Calculated properties

Y10Ga3Bi3 in P-62m; r2SCAN meta-GGA; product of resistivity and electron mean free path along the least favourable axis: 62.7 ×10⁻¹⁶ Ω m²; current spin polarisation P: 23 %
Ag5Ge2O6 in P-31m; r2SCAN meta-GGA; product of resistivity and electron mean free path along the least favourable axis: 131 ×10⁻¹⁶ Ω m²
MnRuTa2 in P4/mmm, No. 123; r2SCAN meta-GGA; product of resistivity and electron mean free path along the least favourable axis: 10.4 ×10⁻¹⁶ Ω m²
CoPSc in P21/m, No. 11; r2SCAN meta-GGA; product of resistivity and electron mean free path along the least favourable axis: 68.8 ×10⁻¹⁶ Ω m²; current spin polarisation P: 16 %
CaLaS2 in P4/mmm; r2SCAN meta-GGA; product of resistivity and electron mean free path along the least favourable axis: 21.6 ×10⁻¹⁶ Ω m²
CuRh3Sb4Sr2 in P-4m2, No. 115; r2SCAN meta-GGA; product of resistivity and electron mean free path along the least favourable axis: 30.4 ×10⁻¹⁶ Ω m²
As2Ba5Sb5 in C2/m, No. 12; r2SCAN+rVV10; product of resistivity and electron mean free path along the least favourable axis: 150 ×10⁻¹⁶ Ω m²
Mg2Pd4Sr3 in C2/m, No. 12; r2SCAN meta-GGA; product of resistivity and electron mean free path along the least favourable axis: 27.2 ×10⁻¹⁶ Ω m²
Ru5InSi4 in P4/mmm; r2SCAN meta-GGA; product of resistivity and electron mean free path along the least favourable axis: 31.8 ×10⁻¹⁶ Ω m²
Y3Ag2Al7 in R-3m; r2SCAN meta-GGA; product of resistivity and electron mean free path along the least favourable axis: 25.7 ×10⁻¹⁶ Ω m²
AlScSn in Cmcm, No. 63; r2SCAN meta-GGA; product of resistivity and electron mean free path along the least favourable axis: 21.9 ×10⁻¹⁶ Ω m²
Cr4W3 in I4/mmm, No. 139; r2SCAN meta-GGA; product of resistivity and electron mean free path along the least favourable axis: 38.0 ×10⁻¹⁶ Ω m²